Computed values

GAM run on Fr2ThI6 (space group P-3m1), (10-10) surface, 14.5 Å film finished: theoretical band gap E_g = 2.41 eV
DFT-HSE06 run on K2CdGeO4 (space group I-4), (100) surface, 8.8 Å film finished: theoretical band gap E_g = 3.48 eV
HSE12 run on TlZnCl3 (space group C2/m), (001) surface, 4.9 Å film finished: theoretical band gap E_g = 5.73 eV
DFT-HSE06 run on Ba2Cu3AuP8 (space group C2) finished: theoretical band gap E_g = 0.68 eV